La₂AgZnSb₄ [No. 115], -3% isotropic strain within the (001) plane
functional: PET-OMAD-S (machine-learned potential)
cell volume per atom: 24.6 A^3/atom

ordered In₀.₂₅Ga₀.₇₅P [No. 8]
functional: GFN1-xTB (tight binding)
cell volume per atom: 23.1 A^3/atom